compound & symmetry & functional & density of states within about 0.4 eV of the Fermi level [states/eV per atom] \\
\hline
Y6AsSb5 & C2/m & LDA & 0.155 \\
Sr3HfAl2O9 & P-3m1 & WC & 0.556 \\